First-principles data

the gas-phase dissociative ionization e⁻ + SiMe3(NH2) → SiMe3 + NH2⁺ + 2 e⁻ by CCSD(T)//ωB97X-D3(BJ) (remark: not checked against measurements) => thermochemical threshold energy at 0 K 15.77 eV
interstitial H at the Σ9 (221)[1-10] symmetric tilt grain boundary in CsCl-type RuAl, one solute atom per 0.80 nm² by r2SCAN meta-GGA (remark: not checked against measurements) => segregation energy from an interstitial site in bulk RuAl (negative if bound) (most stable site) -0.44 eV
clean (111) surface of rhodium, surface Rh atom (bonded to 9 Rh, and to C and Al of the adsorbate; 0.2 Å above the adsorbate-free surface's top heavy atom) beside intact adsorbed AlMe2Cl, coverage 1.01 per nm² by r2SCAN ΔSCF on r2SCAN+rVV10 geometries (remark: its lab check passed, but had no case like this; partly dissociated, with a bond stretched by over 18%; at best metastable, as a reacted form is lower) => core-level Rh 3d5/2 binding energy (from the Fermi level, calibrated to one measured line) 307.21 eV, core-level Rh 3d5/2 binding-energy shift (relative to the substrate's own line) -0.01 eV, initial-state part of the Rh 3d5/2 shift (relative to the substrate's own line) -0.31 eV, final-state (screening) part of the Rh 3d5/2 shift (relative to the substrate's own line) 0.30 eV
substitutional Cl on the Al site at the Σ7(321)[-111] symmetric tilt grain boundary in CsCl-type NiAl, 3.26 solute atoms per nm² by PBEsol + Landauer transport (remark: the same calculation in r2SCAN missed its lab check on pure metals' clean boundaries; the solute changed the boundary's structure; may not be converged) => specific resistance added to the clean boundary's 0.232 fΩ m², specific resistance 0.941 fΩ m², mean electron reflection probability 49.7 %, Landauer conductance per area 0.5279 ×10¹⁵ S/m²